Calculations on a Zn atom (with a share of the trapped electrons; neighbours O at 1.97, 2.02 and 2.18 Å; nearest metal Zn at 2.45 Å; 1.6 Å from the defect) at an O vacancy with one H 3.9 Å away (charge -1; as H on metal; the missing O was bonded to 1 Ga and 3 Zn; the metals nearest to the vacant site are Zn at 1.5 Å, Zn at 1.6 Å, Zn at 1.8 Å, Zn at 2.0 Å and Zn at 3.3 Å) in amorphous gallium zinc oxide with an atomic Ga:Zn ratio of 1:2 with r2SCAN (remark: not checked against measurements; a learned potential made the glass; metals trap two of the electrons, and in HSE06 such forms are almost never as stable as charge +1; without the cell's charged background, about 0.2 eV higher per unit of positive charge; with the core hole its sign may differ) yield an initial-state Zn 1s binding-energy shift (relative to its element's mean in the defect-free film) of 0.90 eV and an initial-state Zn 1s binding-energy shift (relative to the same atom without the defect) of 1.06 eV.